When Al/TiN(111) (Ti-terminated, clean), single adatom (adsorbed without reacting with the surface) is calculated with r2SCAN+rVV10 (remark: this method missed its lab check; the slab's magnetism may be an artefact), the adatom binding energy E<sub>b</sub>, free-atom reference (positive = bound) is 3.81 eV.
We ran DFT (PBEsol) on a rhodium adatom on aluminum (111) (reactive adsorption included) (remark: the same calculation in r2SCAN+rVV10 missed its lab check; it reacts with the surface, and a lower structure may well be missing) and found that its adatom binding energy E<sub>b</sub>, free-atom reference (positive = bound) is 6.44 eV.
We ran rev-vdW-DF2 on atomic Ta on single-layer graphene (isolated adatom) (adsorbed without reacting with the surface) (remark: the same calculation in r2SCAN+rVV10 missed its lab check) and found that its adatom binding energy E<sub>b</sub>, free-atom reference (positive = bound) is 1.66 eV.
When Rh (isolated adatom) on HfO<sub>2</sub> (monoclinic, bare (-111) face) (adsorbed without reacting with the surface) is calculated with r2SCAN+rVV10 (remark: this method missed its lab check; rests on an intact structure that is metastable against reacting with the surface), the adatom binding energy E<sub>b</sub>, free-atom reference (positive = bound) is 2.69 eV.